PBEsol predicts that a perfect crystal of bcc Mo (pulled normal to (111) at 0 K with the lateral lattice held and no shear, in its smallest cell, which allows no slip, tension positive) has a normal stress under 18% tensile strain of 39.3 GPa, a normal stress under 21% tensile strain of 41.7 GPa, a normal stress under 24% tensile strain of 43.7 GPa, a normal stress under 27% tensile strain of 45.2 GPa, a normal stress under 30% tensile strain of 45.9 GPa and a normal stress under 31.5% tensile strain of 45.9 GPa.